r2SCAN+rVV10 run on 5-atom Cu cluster on bare Si0.5Ge0.5(100), with buckled dimers (p(2×2)), unreacted with the surface (remark: this method missed its lab check; an atom lies within the surface; rests on an intact structure that is metastable against reacting with the surface) finished: energy of the heaped or upright form less the flat-lying form = -0.08 eV